Calculated properties

[PET-OMat-S (machine-learned potential)] PbHg4S5 (I4/mmm), pressurized to 2 GPa: volume per atom = 22.1 Å3/atom
[EAM (force field)] B20 PtAl (P213): volume per atom = 15.3 Å3/atom